## HgIn4P4S (I-4), zinc-for-indium substitution (ZnIn)
the study of a defect (r²SCAN, against HSE06's band edges) results
formation energy of the defect with the Fermi level at mid-gap, under growth conditions that favour it: 1.01 eV